Simulation summary

compound & symmetry & system & method & remark & surface energy [J/m2] \\
\hline
Cs2MgSnCl6 & Fm-3m & (311) surface & r2SCAN & perhaps lowered by a distortion & 0.21 \\
Sr2AuTe & Cmcm & (111) surface & r2SCAN+rVV10 & - & 0.53 \\
(C2H6)(CH4)(HCl)2(PBrF2) & P1, triclinic & (100) surface plane & r2SCAN+rVV10 & perhaps lowered by a distortion & 0.08 \\
ordered In0.75Ga0.25N & Pmn21, orthorhombic & (210) surface plane & r2SCAN+rVV10 & - & 1.70 \\
SiAs12O20 & I-4 & (001) surface & r2SCAN & - & 0.27 \\
Re2Al & I4/mmm, tetragonal & (105) surface plane & r2SCAN & - & 3.09 \\
LaY3Rh3PtSbTe3 & Amm2, orthorhombic & (120) surface plane & r2SCAN+rVV10 & may be polar & 1.22 \\
Cu2S (copper(I) sulfide) & P43212, tetragonal & (101) surface plane & r2SCAN & may be polar & 0.49 \\